| formula | space group | method | elastic constant C44 [GPa] | polycrystalline Poisson's ratio ν (Hill average) | polycrystalline longitudinal elastic wave velocity vl [km/s] | transverse sound velocity vt of the polycrystalline aggregate [km/s] | θD from the mean sound velocity [K] |
|---|---|---|---|---|---|---|---|
| tetragonal CuHg₂AlSe₄ | I4̄, tetragonal | r2SCAN | 29.07 | 0.343 | 3.617 | 1.770 | 201.7 |